DFT results

- LiHgBiF₆ (P3, No. 143): hybrid DFT (HSE06) computed smallest direct gap 5.496 eV